DFT results

Formula  Space group  Theory  DOS within ~0.4 eV of EF [states/eV per atom]
MgZr3Ir2NiAl2  Amm2, #38  TM  0.639